GGA-PBEsol run on In₂GaAlO₆ in R3 finished: density = 6.601 g/cm³, mean distance to the nearest neighbour = 1.956 Å, lattice constant a = 5.205 Å, lattice constant c = 13.59 Å, mean distance from Ga to its 6 nearest neighbours = 2.018 Å, mean distance from In to its 6 nearest neighbours = 2.186 Å
PW91 run on platinum silicide, (100) thin film, about 11 Å thick, with Al for the outermost Si finished: density of states within about 0.2 eV of the Fermi level = 0.450 states/eV per atom
HSE06@PBE run on aluminum antimonide(110) surface, 11.0 Å film finished: calculated smallest direct gap = 1.808 eV [experiment: bulk AlSb (sphalerite, F-43m): smallest direct gap = 2.38 eV]
CHGNet 0.3.0 (machine-learned potential) run on NdRh2Si2 in I4/mmm, (100) surface, 8.0 Å film finished: surface energy = 0.96 J/m²
GGA-PBE run on MgCdZnTe₃ in P6₃mc finished: calculated band gap = 1.05 eV
r²SCAN run on Cu₄SiGeO₈ in I-4m2 finished: density of states within about 0.4 eV of the Fermi level = 0.505 states/eV per atom
GGA-PBEsol run on InGaSb2 in P3m1, (11-20) surface, 6.7 Å film finished: mean distance to the nearest neighbour = 2.684 Å, distance between the film's outermost nuclei = 5.105 Å, shortest distance between two atoms = 2.619 Å
SevenNet-0 (machine-learned potential) run on Sr₂ZrTiO₆ in P4mm finished: formation energy = -3.20 eV per atom